Relaxed structures from a DFT study of Na on Ge's site in GeSi3 (P-4m2)

They can include metastable forms and reference structures, such as a clean host or a free molecule. Learned potentials proposed many of the starting structures, and made any amorphous part.

A periodic cell (Ge11NaSi36, charge +1, atomic moments summing to 0.8 μB), relaxed in r2SCAN with forces of up to 0.16 eV/Å left:
48
Lattice="-3.8855 -7.7711 -5.4926 3.8855 -7.7711 5.4926 -7.7711 3.8855 5.4926" pbc="T T T"
Si -1.937 -9.709 -2.653
Si -5.86 -5.819 -2.683
Si -1.938 -5.799 -2.68
Si -1.975 -11.685 -1.351
Si -1.937 -7.744 -1.363
Si -1.975 -3.847 -1.353
Si -5.857 -7.75 -1.342
Si -5.839 -3.874 -1.337
Ge -0.034 -11.797 0.019
Ge -7.802 -7.76 0.039
Ge -0.013 -7.776 0.04
Ge -3.882 -7.736 0.01
Ge -0.027 -3.767 0.001
Ge -7.757 -3.877 0.098
Ge -3.896 -3.876 0.055
Si -0.041 -9.781 1.405
Si -3.88 -9.682 1.391
Si -3.911 -5.824 1.439
Si -0.042 -5.778 1.406
Si -7.806 -1.906 1.438
Si -3.916 -1.94 1.444
Si -7.807 -5.843 1.454
Si -0.019 -13.604 1.579
Si -0.034 -2.004 1.618
Si 1.907 -9.773 2.698
Si -5.834 -9.649 2.698
Si 1.898 -5.77 2.713
Si -1.962 -9.726 2.778
Si -5.861 -5.826 2.784
Si -1.965 -5.812 2.772
Si -5.867 -1.929 2.777
Si -2.013 -1.929 2.83
Si -5.325 -11.642 3.732
Si 1.595 -7.777 3.846
Si -5.865 -7.777 4.115
Si -1.968 -7.773 4.099
Si -5.862 -3.878 4.11
Si -1.976 -3.894 4.135
Si -5.846 0.015 4.118
Ge -3.913 -7.777 5.489
Ge -0.039 -7.787 5.526
Ge -3.924 -3.889 5.513
Ge -0.031 -3.879 5.525
Si -3.911 -5.841 6.885
Si 0.011 -5.836 6.895
Si -3.921 -1.947 6.898
Si -1.945 -5.877 8.195
Na -3.735 -3.992 10.557

A periodic cell (Ge23NaSi72, charge +1, atomic moments summing to 0.8 μB), relaxed in r2SCAN:
96
Lattice="7.7711 0 -10.9852 3.8855 11.6566 -5.4926 7.7711 3.8855 10.9852" pbc="T T T"
Si 9.741 7.762 -12.396
Si 13.605 11.658 -12.372
Si 9.708 11.672 -12.35
Ge 11.669 7.776 -10.986
Ge 7.76 11.652 -10.971
Ge 11.664 11.656 -10.973
Si 7.782 5.805 -9.597
Si 11.662 5.835 -9.577
Si 7.802 9.68 -9.62
Si 11.664 9.716 -9.574
Si 15.533 13.584 -9.606
Si 7.774 1.963 -9.479
Si 5.844 5.819 -8.25
Si 5.819 1.943 -8.212
Si 9.728 1.942 -8.215
Si 9.714 5.817 -8.248
Si 9.715 9.707 -8.243
Si 13.611 9.706 -8.241
Si 13.61 13.594 -8.234
Si 6.379 11.656 -7.265
Si 5.849 3.896 -6.891
Si 9.732 3.894 -6.879
Si 5.85 7.756 -6.883
Si 9.714 7.768 -6.909
Si 13.61 7.771 -6.896
Si 9.773 11.649 -6.884
Si 13.631 11.652 -6.899
Ge 3.907 3.902 -5.507
Ge 7.785 3.881 -5.488
Ge 11.671 3.885 -5.485
Ge 3.89 7.786 -5.5
Ge 7.791 7.757 -5.492
Ge 11.654 7.781 -5.519
Ge 15.559 11.649 -5.491
Ge 11.71 11.651 -5.488
Ge 7.859 11.655 -5.44
Si 7.776 1.946 -4.077
Si 3.905 1.957 -4.094
Si 3.903 5.824 -4.086
Si 7.778 5.825 -4.081
Si 11.644 5.85 -4.115
Si 7.786 9.69 -4.08
Si 11.667 9.71 -4.093
Si 15.554 9.715 -4.082
Si 11.661 13.598 -4.089
Si 15.537 13.588 -4.086
Si 3.884 9.575 -3.919
Si 1.962 5.834 -2.758
Si 13.586 5.858 -2.786
Si 13.607 9.701 -2.752
Si 5.833 1.943 -2.73
Si 5.835 5.826 -2.743
Si 9.723 5.82 -2.745
Si 5.861 9.715 -2.715
Si 9.731 9.705 -2.745
Si 9.724 13.595 -2.744
Si 13.6 13.595 -2.744
Si 17.449 13.627 -2.712
Si 13.277 3.881 -1.607
Si 1.954 3.901 -1.386
Si 5.824 3.887 -1.391
Si 9.68 3.883 -1.393
Si 5.85 7.758 -1.382
Si 9.722 7.764 -1.402
Si 13.597 7.766 -1.4
Si 13.605 11.647 -1.412
Si 9.719 11.652 -1.403
Ge 3.889 3.894 0.004
Ge 7.752 3.886 0.01
Ge 11.597 3.888 0.039
Ge 15.539 7.724 -0.01
Ge 7.796 7.765 0.013
Ge 11.66 7.774 -0.002
Ge 7.773 11.637 -0.01
Ge 11.667 11.649 -0.005
Ge 15.565 11.629 -0.039
Si 3.89 1.964 1.417
Si 7.781 5.828 1.415
Si 11.663 5.848 1.414
Si 7.784 9.714 1.409
Si 11.668 9.717 1.406
Si 11.66 13.608 1.388
Si 5.836 5.828 2.744
Si 9.727 9.707 2.744
Si 13.629 13.535 2.692
Si 9.701 13.558 2.708
Si 9.727 5.83 2.754
Si 5.83 3.888 4.088
Si 9.726 3.887 4.085
Si 9.724 7.777 4.096
Si 9.717 11.649 4.093
Na 11.835 15.444 5.071
Ge 7.78 3.881 5.473
Ge 7.779 7.776 5.491
Si 7.767 5.824 6.875
Si 9.712 5.894 8.202

A periodic cell (Ge23NaSi72, atomic moments summing to 0.4 μB), relaxed in r2SCAN:
96
Lattice="7.7711 0 -10.9852 3.8855 11.6566 -5.4926 7.7711 3.8855 10.9852" pbc="T T T"
Si 9.711 7.761 -12.389
Si 9.699 11.648 -12.364
Si 13.585 11.645 -12.378
Ge 11.649 7.774 -10.981
Ge 11.645 11.658 -10.971
Si 11.654 5.837 -9.571
Si 7.771 5.86 -9.582
Si 7.78 9.696 -9.604
Si 11.647 9.717 -9.568
Si 15.543 13.595 -9.578
Si 7.736 2.298 -9.293
Si 9.743 1.961 -8.182
Si 9.709 5.829 -8.235
Si 9.699 9.716 -8.23
Si 13.596 9.714 -8.232
Si 6.335 11.646 -7.304
Si 5.818 3.914 -6.875
Si 9.737 3.91 -6.856
Si 5.822 7.757 -6.878
Si 9.707 7.775 -6.89
Si 13.591 7.774 -6.892
Si 9.749 11.658 -6.874
Si 13.619 11.662 -6.889
Ge 3.872 0.002 -5.471
Ge 7.771 3.884 -5.486
Ge 11.674 3.898 -5.458
Ge 7.767 7.76 -5.488
Ge 11.65 7.774 -5.491
Ge 7.819 11.652 -5.457
Ge 11.69 11.657 -5.483
Ge 15.557 11.658 -5.487
Si 7.766 1.949 -4.073
Si 3.896 1.977 -4.111
Si 3.881 5.835 -4.078
Si 7.769 5.826 -4.076
Si 11.663 5.848 -4.071
Si 7.755 9.697 -4.077
Si 11.654 9.717 -4.086
Si 15.533 9.715 -4.086
Si 11.654 13.606 -4.087
Si 15.528 13.612 -4.093
Si 3.851 9.612 -3.996
Si 5.818 1.938 -2.735
Si 9.717 1.944 -2.74
Si 5.822 5.83 -2.738
Si 9.717 5.824 -2.737
Si 13.592 5.785 -2.716
Si 5.812 9.695 -2.732
Si 9.708 9.709 -2.747
Si 13.593 9.706 -2.742
Si 9.711 13.597 -2.746
Si 13.594 13.599 -2.745
Si 17.451 13.595 -2.728
Si 1.943 3.897 -1.392
Si 5.83 3.887 -1.395
Si 9.718 3.886 -1.39
Si 13.655 3.863 -1.37
Si 5.835 7.763 -1.376
Si 9.712 7.77 -1.397
Si 13.585 7.757 -1.409
Si 9.705 11.654 -1.405
Si 13.591 11.656 -1.404
Na 0.498 0.233 0.019
Ge 3.886 3.9 -0.001
Ge 7.772 3.886 0.003
Ge 11.688 3.879 -0.024
Ge 7.78 7.765 0.016
Ge 11.654 7.773 0.005
Ge 15.525 7.817 -0.018
Ge 7.763 11.653 -0.003
Ge 11.648 11.653 -0.003
Ge 15.548 11.656 -0.023
Si 3.88 1.966 1.407
Si 7.77 5.826 1.414
Si 11.641 5.82 1.39
Si 7.766 9.718 1.408
Si 11.648 9.719 1.409
Si 11.625 13.6 1.398
Si 9.715 5.824 2.749
Si 13.599 9.714 2.737
Si 13.597 13.519 2.682
Si 5.828 5.826 2.752
Si 13.519 5.84 2.811
Si 9.706 9.713 2.753
Si 9.696 13.614 2.76
Si 5.824 3.886 4.096
Si 9.716 3.887 4.095
Si 9.711 7.772 4.095
Si 9.717 11.662 4.088
Ge 7.772 3.884 5.491
Ge 7.765 7.772 5.491
Ge 11.654 7.803 5.494
Ge 11.645 11.651 5.498
Si 7.74 5.832 6.893
Si 9.713 5.895 8.178
Si 9.71 9.716 8.232

A periodic cell (Ge11NaSi36, atomic moments summing to 0.4 μB), relaxed in r2SCAN with forces of up to 0.14 eV/Å left:
48
Lattice="-3.8855 -7.7711 -5.4926 3.8855 -7.7711 5.4926 -7.7711 3.8855 5.4926" pbc="T T T"
Na -3.757 -7.205 -4.824
Si -1.937 -9.716 -2.728
Si -5.884 -5.761 -2.717
Si -1.974 -11.681 -1.437
Si -1.923 -7.756 -1.41
Si -5.819 -7.743 -1.429
Si -5.92 -3.848 -1.359
Si -1.937 -3.837 -1.384
Ge -3.872 -7.748 -0.032
Ge -7.887 -3.862 0.007
Ge -3.912 -3.865 -0.016
Si 0.011 -9.823 1.417
Si -3.877 -9.693 1.36
Si -7.799 -5.827 1.374
Si -3.877 -5.812 1.372
Si 0.027 -5.828 1.385
Si -7.795 -1.909 1.371
Si -3.893 -1.92 1.362
Si -0.008 -2.157 1.524
Si 0.012 -12.617 2.006
Si -5.826 -9.725 2.67
Si -1.954 -9.718 2.734
Si -5.831 -5.818 2.69
Si -1.927 -5.803 2.715
Si -5.843 -1.942 2.703
Si -1.974 -1.928 2.738
Si -9.648 -1.874 2.805
Si -5.895 -11.669 3.988
Si -5.798 -7.781 3.995
Si -5.835 -3.888 4.049
Si -5.827 0.008 4.026
Si -1.907 -7.761 4.051
Si 2.126 -7.789 4.082
Si -1.95 -3.876 4.081
Ge -7.757 -7.816 5.336
Ge -3.876 -7.765 5.428
Ge 0.091 -7.769 5.409
Ge -7.751 0.017 5.446
Ge -3.9 0.012 5.448
Ge -7.745 -3.905 5.499
Ge -3.902 -3.886 5.468
Ge -0.004 -3.872 5.475
Si -3.892 -5.847 6.84
Si 0.013 -5.838 6.832
Si -3.898 -1.93 6.847
Si -5.802 -5.817 8.218
Si -1.939 -5.826 8.166
Si -5.818 -1.961 8.216

A periodic cell (Ge11NaSi36, charge +1, net moment 2 μB), relaxed in HSE06:
48
Lattice="-3.8855 -7.7711 -5.4926 3.8855 -7.7711 5.4926 -7.7711 3.8855 5.4926" pbc="T T T"
Si -5.806 -5.849 -2.691
Si -1.95 -11.7 -1.384
Si -5.806 -7.783 -1.352
Si -1.9 -7.781 -1.361
Si -5.795 -3.889 -1.364
Si -1.945 -3.872 -1.37
Ge -3.875 -11.665 0.018
Ge -7.752 -7.778 0.029
Ge -3.845 -7.769 0.018
Ge -3.864 -3.901 0.043
Ge -7.719 -3.897 0.061
Si 0.001 -9.801 1.376
Si -3.837 -9.716 1.398
Si -7.742 -5.852 1.431
Si -3.858 -5.847 1.432
Si -0.005 -5.768 1.367
Si -3.857 -1.968 1.437
Si -7.741 -1.935 1.421
Si 0.046 -13.658 1.548
Si 0.041 -1.913 1.544
Si -5.784 -9.706 2.725
Si -1.912 -9.736 2.769
Si -9.657 -5.836 2.802
Si -5.806 -5.847 2.772
Si -1.911 -5.837 2.766
Si -9.646 -1.956 2.802
Si -5.809 -1.944 2.77
Si -1.928 -1.946 2.798
Si 1.132 -7.798 3.478
Si -5.597 -11.665 3.975
Si -5.818 -7.799 4.1
Si -1.938 -7.789 4.11
Si -5.81 -3.896 4.093
Si -1.925 -3.91 4.114
Si -5.793 0.003 4.102
Na 3.4 -7.785 4.935
Ge -7.773 -7.933 5.47
Ge -3.886 -7.791 5.496
Ge -7.732 -3.896 5.512
Ge -3.873 -3.902 5.493
Ge -7.755 0.138 5.463
Ge -0.011 -7.796 5.552
Si -3.845 -5.844 6.876
Si 0.056 -5.83 6.899
Si -3.852 -1.968 6.884
Si -5.816 -5.932 8.153
Si -1.894 -5.858 8.217
Si -5.831 -1.877 8.152

A periodic cell (Ge11NaSi36, net moment 1 μB), relaxed in HSE06:
48
Lattice="-3.8855 -7.7711 -5.4926 3.8855 -7.7711 5.4926 -7.7711 3.8855 5.4926" pbc="T T T"
Si -5.78 -5.856 -2.704
Si -1.935 -11.709 -1.399
Si -5.791 -7.786 -1.355
Si -1.893 -7.795 -1.361
Si -5.785 -3.904 -1.363
Si -1.928 -3.879 -1.385
Ge -3.852 -11.67 0.026
Ge -7.739 -7.777 0.025
Ge -3.835 -7.779 0.034
Ge -7.73 -3.897 0.048
Ge -3.845 -3.892 0.044
Si 0.04 -9.756 1.428
Si -3.826 -9.728 1.426
Si -7.731 -5.848 1.431
Si -3.832 -5.844 1.438
Si 0.023 -5.758 1.368
Si -7.732 -1.941 1.429
Si 0.065 -13.694 1.496
Si -3.839 -1.956 1.452
Si 0.054 -1.848 1.496
Si -5.787 -9.723 2.749
Si -1.891 -9.741 2.79
Si -5.789 -5.855 2.771
Si -9.66 -5.845 2.789
Si -1.88 -5.848 2.776
Si -9.652 -1.971 2.796
Si -1.897 -1.953 2.798
Si -5.793 -1.947 2.773
Si 0.885 -7.8 3.302
Si -5.707 -11.667 4.059
Si -5.818 -7.803 4.109
Si -1.919 -7.795 4.133
Si -5.799 -3.901 4.089
Si -1.909 -3.916 4.123
Si -5.787 0.011 4.096
Na 3.164 -7.772 4.861
Ge -7.77 -7.912 5.485
Ge -3.882 -7.796 5.497
Ge -7.72 -3.882 5.509
Ge -3.863 -3.905 5.505
Ge -7.746 0.146 5.465
Ge 0.008 -7.799 5.553
Si -3.839 -5.859 6.885
Si 0.06 -5.837 6.917
Si -3.85 -1.959 6.893
Si -5.781 -5.912 8.189
Si -1.892 -5.837 8.231
Si -5.821 -1.888 8.157

A periodic cell (Ge11NaSi36, charge -1), relaxed in HSE06:
48
Lattice="-3.8855 -7.7711 -5.4926 3.8855 -7.7711 5.4926 -7.7711 3.8855 5.4926" pbc="T T T"
Si -3.947 -5.988 -3.919
Si -1.981 -9.73 -2.658
Si -5.923 -5.843 -2.686
Si -1.962 -5.797 -2.684
Si -2.005 -11.745 -1.409
Si -1.927 -7.754 -1.381
Si -1.98 -3.813 -1.385
Si -5.881 -7.764 -1.333
Si -5.868 -3.878 -1.349
Ge -0.078 -11.848 0.018
Ge -3.879 -7.759 -0.011
Ge -0.019 -7.786 0.042
Ge -3.902 -3.888 0.029
Ge -0.055 -3.723 0.024
Ge -7.792 -3.896 0.076
Si -0.049 -9.817 1.392
Si -3.921 -9.717 1.393
Si -3.929 -5.841 1.411
Si -0.051 -5.77 1.398
Si -7.824 -1.928 1.428
Si -3.923 -1.931 1.399
Si -7.844 -5.847 1.458
Si -0.059 -1.809 1.566
Si -5.879 -9.664 2.695
Si 1.876 -9.687 2.71
Si 1.851 -5.91 2.748
Si -1.985 -9.73 2.754
Si -5.881 -5.844 2.775
Si -1.984 -5.841 2.755
Si -5.871 -1.933 2.766
Si -2.026 -1.925 2.815
Si -4.799 -11.66 3.312
Si -5.892 -7.802 4.115
Si -1.934 -7.794 4.087
Si 2.069 -7.818 4.102
Si -5.87 -3.889 4.096
Si -1.979 -3.907 4.11
Si -5.882 0.019 4.109
Na -6.969 -11.69 4.966
Ge 0.072 -7.832 5.401
Ge -3.906 -7.803 5.461
Ge -3.926 -3.902 5.507
Ge -0.038 -3.915 5.514
Ge -3.952 -0.001 5.532
Si -0.02 -5.917 6.838
Si -3.943 -5.874 6.873
Si -3.972 -1.957 6.904
Si -1.959 -5.903 8.154

A periodic cell (Ge11NaSi36, charge -2, net moment 1 μB), relaxed in HSE06:
48
Lattice="-3.8855 -7.7711 -5.4926 3.8855 -7.7711 5.4926 -7.7711 3.8855 5.4926" pbc="T T T"
Si -5.783 -5.725 -2.758
Si -1.99 -5.735 -2.752
Si -1.924 -11.634 -1.414
Si -5.826 -7.68 -1.437
Si -1.911 -7.691 -1.438
Si -5.888 -3.818 -1.393
Si -1.946 -3.817 -1.409
Ge -7.899 -3.826 -0.061
Ge -0.003 -11.797 0.032
Ge -3.881 -11.639 -0.015
Ge -3.863 -7.737 -0.041
Ge -3.9 -3.851 -0.016
Na -0.012 -0.826 0.492
Si 0.012 -9.788 1.333
Si -7.792 -5.772 1.349
Si 0.011 -5.819 1.324
Si -0.001 -13.754 1.386
Si -3.878 -9.68 1.366
Si -3.876 -5.806 1.378
Si -7.827 -1.91 1.379
Si -3.872 -1.9 1.357
Si 0.015 -2.984 2.174
Si -5.829 -9.687 2.685
Si -1.92 -9.682 2.711
Si -5.841 -5.802 2.712
Si -1.912 -5.788 2.712
Si -5.837 -1.905 2.688
Si -9.656 -5.78 2.791
Si -1.987 -1.896 2.786
Si -5.993 -11.613 4.004
Si -1.905 -7.737 4.048
Si 2.069 -7.72 3.967
Si -5.816 0.068 3.992
Si -5.867 -7.764 4.058
Si -5.817 -3.856 4.051
Si -1.959 -3.86 4.088
Ge -3.887 -7.761 5.431
Ge 0.113 -7.747 5.4
Ge -7.746 0.017 5.422
Ge -3.896 0.043 5.447
Ge -7.751 -3.927 5.471
Ge -3.902 -3.896 5.506
Si 0.057 -5.826 6.849
Si -3.897 -1.903 6.842
Si -3.891 -5.853 6.869
Si -5.839 -5.806 8.192
Si -1.9 -5.756 8.152
Si -5.837 -1.878 8.182

A periodic cell (Ge11NaSi36, charge -3), relaxed in HSE06:
48
Lattice="-3.8855 -7.7711 -5.4926 3.8855 -7.7711 5.4926 -7.7711 3.8855 5.4926" pbc="T T T"
Si -5.776 -5.735 -2.787
Si -1.988 -5.722 -2.766
Si -1.916 -7.684 -1.455
Si -1.949 -11.656 -1.446
Si -5.827 -7.678 -1.443
Si -5.828 -3.824 -1.412
Si -1.918 -3.791 -1.44
Ge -7.809 -3.819 -0.084
Ge -0.04 -11.821 0.012
Ge -7.768 -7.736 -0.021
Ge -3.862 -7.742 -0.046
Ge -3.856 -3.843 -0.032
Na -0.008 -0.867 0.444
Si 0 -9.814 1.311
Si -7.779 -5.754 1.346
Si 0.012 -5.836 1.318
Si -3.883 -1.881 1.336
Si 0.021 -13.799 1.355
Si -3.887 -9.684 1.367
Si -3.874 -5.8 1.365
Si -7.812 -1.913 1.38
Si 0.007 -2.989 2.17
Si -5.817 -9.7 2.718
Si -1.923 -9.678 2.702
Si 1.884 -9.629 2.711
Si -5.836 -5.798 2.715
Si -1.919 -5.795 2.705
Si 1.909 -5.828 2.712
Si -5.828 -1.894 2.693
Si -9.66 -5.781 2.777
Si -1.994 -1.884 2.763
Si -5.794 0.082 4.003
Si -5.946 -11.584 4.102
Si -5.883 -7.756 4.068
Si -1.961 -7.736 4.055
Si 2.073 -7.731 4.069
Si -1.959 -3.851 4.066
Si -5.813 -3.848 4.056
Ge 0.05 -7.739 5.362
Ge -7.738 -0.004 5.418
Ge -3.921 -7.739 5.461
Ge -7.762 -3.943 5.46
Ge -3.891 -3.893 5.511
Ge -0.003 -3.871 5.473
Si 0.031 -5.837 6.846
Si -3.903 -5.829 6.913
Si -3.9 -1.916 6.878
Si -1.894 -5.71 8.195

A periodic cell (Ge11NaSi36, charge -1, net moment 2 μB), relaxed in HSE06:
48
Lattice="-3.8855 -7.7711 -5.4926 3.8855 -7.7711 5.4926 -7.7711 3.8855 5.4926" pbc="T T T"
Si -5.823 -5.771 -2.77
Si -1.961 -11.628 -1.437
Si -5.833 -7.709 -1.426
Si -1.921 -7.713 -1.428
Si -5.847 -3.834 -1.416
Si -1.957 -3.818 -1.422
Ge -3.899 -11.623 -0.022
Ge -7.784 -7.729 -0.028
Ge -3.872 -7.736 -0.032
Ge -3.889 -3.853 -0.012
Ge -7.828 -3.835 -0.046
Na 0.021 -0.735 0.553
Si 0.011 -9.75 1.347
Si 0.009 -5.8 1.33
Si 0.021 -13.552 1.42
Si -3.881 -9.678 1.369
Si -7.779 -5.777 1.361
Si -3.874 -5.802 1.379
Si -7.783 -1.903 1.37
Si -3.879 -1.891 1.35
Si 0.001 -2.971 2.145
Si -5.838 -9.655 2.69
Si -1.927 -9.682 2.71
Si 1.919 -9.672 2.726
Si -5.83 -5.783 2.714
Si -1.916 -5.787 2.712
Si -9.703 -1.879 2.745
Si -5.821 -1.9 2.699
Si -9.662 -5.778 2.774
Si -2.003 -1.909 2.783
Si -5.891 -11.579 4.018
Si -1.925 -7.734 4.049
Si 2.049 -7.706 4.03
Si -5.813 0.065 4.013
Si -5.842 -7.734 4.054
Si -1.979 -3.863 4.09
Si -5.82 -3.845 4.057
Ge -3.886 -7.741 5.449
Ge 0.069 -7.731 5.414
Ge -7.759 0.03 5.402
Ge -7.786 -7.82 5.453
Ge -7.753 -3.901 5.471
Ge -3.91 -3.885 5.511
Si 0.012 -5.801 6.849
Si -3.912 -5.828 6.887
Si -3.91 -1.906 6.856
Si -1.936 -5.758 8.186
Si -5.849 -1.891 8.196

A periodic cell (Ge11NaSi36, charge +1, net moment 2 μB), relaxed in DD-RSH-CAM:
48
Lattice="-3.8855 -7.7711 -5.4926 3.8855 -7.7711 5.4926 -7.7711 3.8855 5.4926" pbc="T T T"
Si -5.803 -5.849 -2.695
Si -1.95 -11.697 -1.388
Si -5.806 -7.783 -1.358
Si -1.899 -7.781 -1.368
Si -5.799 -3.89 -1.368
Si -1.945 -3.875 -1.375
Ge -3.876 -11.663 0.02
Ge -7.751 -7.778 0.029
Ge -3.844 -7.769 0.018
Ge -3.865 -3.902 0.042
Ge -7.725 -3.896 0.062
Si 0.004 -9.804 1.381
Si -3.839 -9.714 1.407
Si -7.743 -5.852 1.437
Si -3.857 -5.848 1.438
Si -0.002 -5.767 1.371
Si -3.855 -1.97 1.444
Si -7.741 -1.934 1.426
Si 0.047 -13.668 1.542
Si 0.04 -1.903 1.538
Si -5.787 -9.709 2.73
Si -1.91 -9.737 2.769
Si -9.661 -5.835 2.799
Si -5.807 -5.847 2.772
Si -1.907 -5.838 2.766
Si -9.649 -1.957 2.798
Si -5.808 -1.944 2.77
Si -1.924 -1.945 2.795
Si 1.129 -7.798 3.47
Si -5.614 -11.665 3.983
Si -5.817 -7.799 4.096
Si -1.932 -7.79 4.105
Si -5.811 -3.897 4.087
Si -1.923 -3.91 4.108
Si -5.793 0.003 4.097
Na 3.392 -7.785 4.934
Ge -7.771 -7.937 5.47
Ge -3.883 -7.79 5.494
Ge -7.732 -3.896 5.514
Ge -3.873 -3.903 5.491
Ge -7.753 0.141 5.462
Ge -0.003 -7.797 5.556
Si -3.843 -5.844 6.881
Si 0.055 -5.828 6.907
Si -3.851 -1.969 6.89
Si -5.813 -5.934 8.155
Si -1.896 -5.855 8.222
Si -5.828 -1.875 8.154

A periodic cell (Ge11NaSi36, net moment 1 μB), relaxed in DD-RSH-CAM:
48
Lattice="-3.8855 -7.7711 -5.4926 3.8855 -7.7711 5.4926 -7.7711 3.8855 5.4926" pbc="T T T"
Si -5.774 -5.856 -2.707
Si -1.935 -11.705 -1.403
Si -5.79 -7.785 -1.361
Si -1.893 -7.794 -1.368
Si -5.787 -3.905 -1.366
Si -1.927 -3.881 -1.39
Ge -3.851 -11.668 0.03
Ge -7.738 -7.777 0.026
Ge -3.835 -7.778 0.034
Ge -7.738 -3.896 0.044
Ge -3.845 -3.892 0.044
Si 0.042 -9.761 1.43
Si -3.828 -9.725 1.435
Si -7.732 -5.846 1.435
Si -3.83 -5.844 1.444
Si 0.026 -5.756 1.371
Si -7.733 -1.942 1.433
Si 0.066 -13.707 1.489
Si -3.837 -1.956 1.458
Si 0.055 -1.837 1.488
Si -5.788 -9.729 2.756
Si -1.889 -9.743 2.79
Si -5.789 -5.856 2.77
Si -9.664 -5.844 2.785
Si -1.876 -5.848 2.777
Si -9.654 -1.971 2.792
Si -1.891 -1.951 2.795
Si -5.793 -1.947 2.772
Si 0.883 -7.8 3.295
Si -5.734 -11.668 4.072
Si -5.817 -7.804 4.104
Si -1.916 -7.796 4.129
Si -5.8 -3.901 4.083
Si -1.907 -3.915 4.117
Si -5.785 0.011 4.09
Na 3.154 -7.772 4.86
Ge -7.768 -7.917 5.486
Ge -3.881 -7.796 5.497
Ge -7.72 -3.882 5.51
Ge -3.862 -3.904 5.504
Ge -7.744 0.15 5.465
Ge 0.014 -7.798 5.555
Si -3.836 -5.858 6.89
Si 0.06 -5.836 6.927
Si -3.847 -1.959 6.9
Si -5.777 -5.912 8.191
Si -1.893 -5.831 8.237
Si -5.818 -1.888 8.16

A periodic cell (Ge11NaSi36, charge -1), relaxed in DD-RSH-CAM:
48
Lattice="-3.8855 -7.7711 -5.4926 3.8855 -7.7711 5.4926 -7.7711 3.8855 5.4926" pbc="T T T"
Si -3.951 -5.997 -3.927
Si -1.989 -9.73 -2.661
Si -5.922 -5.841 -2.689
Si -1.971 -5.796 -2.688
Si -2.005 -11.744 -1.415
Si -1.925 -7.753 -1.389
Si -5.87 -3.878 -1.353
Si -1.98 -3.812 -1.391
Si -5.882 -7.763 -1.339
Ge -0.081 -11.851 0.019
Ge -3.877 -7.756 -0.013
Ge -0.018 -7.787 0.043
Ge -3.902 -3.888 0.029
Ge -0.057 -3.722 0.026
Ge -7.795 -3.896 0.079
Si -0.047 -9.82 1.396
Si -3.922 -9.715 1.397
Si -3.93 -5.841 1.418
Si -0.049 -5.771 1.403
Si -7.828 -1.926 1.435
Si -3.923 -1.931 1.405
Si -7.848 -5.848 1.465
Si -0.062 -1.801 1.558
Si -5.882 -9.665 2.699
Si 1.877 -9.681 2.715
Si -1.985 -9.73 2.753
Si 1.85 -5.914 2.755
Si -5.884 -5.843 2.776
Si -1.982 -5.842 2.754
Si -5.873 -1.931 2.765
Si -2.023 -1.924 2.812
Si -4.796 -11.661 3.307
Si -5.894 -7.8 4.113
Si -1.93 -7.794 4.083
Si 2.091 -7.818 4.112
Si -5.87 -3.888 4.09
Si -1.979 -3.906 4.103
Si -5.884 0.018 4.106
Na -6.958 -11.69 4.967
Ge 0.081 -7.835 5.398
Ge -3.904 -7.804 5.46
Ge -3.926 -3.903 5.507
Ge -0.038 -3.915 5.515
Ge -3.953 -0.003 5.534
Si -0.02 -5.92 6.842
Si -3.944 -5.875 6.879
Si -3.975 -1.959 6.912
Si -1.96 -5.903 8.156

A periodic cell (Ge11NaSi36, charge -2, net moment 1 μB), relaxed in DD-RSH-CAM:
48
Lattice="-3.8855 -7.7711 -5.4926 3.8855 -7.7711 5.4926 -7.7711 3.8855 5.4926" pbc="T T T"
Si -5.782 -5.724 -2.763
Si -1.995 -5.734 -2.757
Si -1.924 -11.633 -1.418
Si -5.824 -7.677 -1.444
Si -1.911 -7.687 -1.445
Si -5.891 -3.817 -1.398
Si -1.95 -3.816 -1.416
Ge -7.904 -3.826 -0.061
Ge -0.003 -11.805 0.032
Ge -3.882 -11.64 -0.014
Ge -3.861 -7.738 -0.04
Ge -3.902 -3.852 -0.016
Na -0.012 -0.836 0.495
Si 0.015 -9.793 1.338
Si 0.012 -5.819 1.327
Si -0.003 -13.77 1.381
Si -3.88 -9.681 1.373
Si -7.792 -5.773 1.353
Si -3.876 -5.806 1.384
Si -7.829 -1.91 1.383
Si -3.871 -1.899 1.36
Si 0.016 -2.988 2.179
Si -5.831 -9.689 2.688
Si -1.919 -9.682 2.71
Si -5.842 -5.801 2.712
Si -1.911 -5.787 2.713
Si -5.837 -1.903 2.685
Si -9.658 -5.777 2.789
Si -1.984 -1.893 2.784
Si -6.004 -11.609 4.01
Si -1.902 -7.736 4.043
Si 2.086 -7.717 3.974
Si -5.816 -3.853 4.044
Si -5.815 0.071 3.984
Si -5.867 -7.763 4.052
Si -1.962 -3.858 4.084
Ge -3.886 -7.762 5.43
Ge 0.12 -7.747 5.397
Ge -7.746 0.02 5.418
Ge -3.895 0.042 5.445
Ge -7.75 -3.93 5.471
Ge -3.904 -3.897 5.508
Si -3.899 -1.902 6.848
Si -3.891 -5.855 6.876
Si 0.056 -5.828 6.853
Si -5.838 -5.8 8.197
Si -1.9 -5.749 8.155
Si -5.839 -1.879 8.186
